With PBEsol, we obtain for a single Au adatom on 3% biaxially tensile-strained Cu(100) (remark: the same calculation in r2SCAN+rVV10 missed its lab check on metal adatoms) an adatom binding energy relative to the free atom (negative = bound) of -3.717 eV.

With PBEsol, we obtain for an isolated Mo adatom on a pseudomorphic Ru monolayer on W(110) (remark: the same calculation in r2SCAN+rVV10 missed its lab check on metal adatoms; the clean slab's structure differs between functionals; the added element's arrangement is assumed) an adatom binding energy relative to the free atom (negative = bound) of -6.126 eV.

With PBEsol, we obtain for a single Mo adatom on Au(111) under 1.5% of biaxial compression (remark: the same calculation in r2SCAN+rVV10 missed its lab check on metal adatoms; the adatom is metastable, as it's lower once it enters or rearranges the surface) an adatom binding energy relative to the free atom (negative = bound) of -2.828 eV.

Calculations on Al adatom on monolayer WSe₂, biaxial tensile strain ε = 3%, single-adatom limit with r2SCAN+rVV10 (remark: this method missed its lab check on metal adatoms; may depend on the cell and k-mesh) yield an adatom binding energy relative to the free atom (negative = bound) of -1.313 eV.